Benchmark for tetragonal YC2 (I4/mmm)

### Resistivity at 300 K
| source | value | notes |
|---|---|---|
| PBEsol | 12.76 μΩ cm | calculated |
| r2SCAN | 14 μΩ cm | calculated |
| expt. | 30 μΩ cm | CaC2 type, polycrystal, 293 K, hot-pressed, 3-20% porosity |

### Thermal expansion at 300 K
| source | value | notes |
|---|---|---|
| r²SCAN, quasi-harmonic to first order | 10.1 10⁻⁶/K | calculated |
| r2SCAN | 10.1 10⁻⁶/K | calculated |
| expt. | 7 10⁻⁶/K | 293 to 1273 K |

### Formation energy
| source | value | notes |
|---|---|---|
| MACE-MPA-0 (machine-learned potential) | -0.286 eV/atom | calculated |
| r²SCAN-L | -0.445 eV/atom | calculated |
| PET-OMAD-S (machine-learned potential) | -0.23 eV/atom | calculated |
| rev-vdW-DF2 | -0.315 eV/atom | calculated |
| PET-OMat-S (machine-learned potential) | -0.293 eV/atom | calculated |
| HSE06 | -0.305 eV/atom | calculated |
| r2SCAN | -0.36 eV/atom | calculated |
| PBE | -0.213 eV/atom | calculated |
| PBEsol | -0.233 eV/atom | calculated |
| OFR2 | -0.385 eV/atom | calculated |
| r²SCAN+rVV10 | -0.381 eV/atom | calculated |
| LDA | -0.218 eV/atom | calculated |
| expt. | -105 kJ/mol, or -0.3628 eV/atom | formation enthalpy, 298 K, solid-state galvanic cell |
| expt. | -26 kcal/mol, or -0.376 eV/atom | formation enthalpy, 298.15 K |
| expt. | -27 kcal/mol, or -0.39 eV/atom | formation enthalpy, 298 K |

### Density
| source | value | notes |
|---|---|---|
| PBEsol | 4.643 g/cm³ | calculated |
| rev-vdW-DF2 | 4.55 g/cm³ | calculated |
| r2SCAN | 4.49 g/cm³ | calculated |
| r²SCAN+rVV10 | 4.53 g/cm³ | calculated |
| PBE | 4.48 g/cm³ | calculated |
| expt. | 4.58 g/cm³ | X-ray density |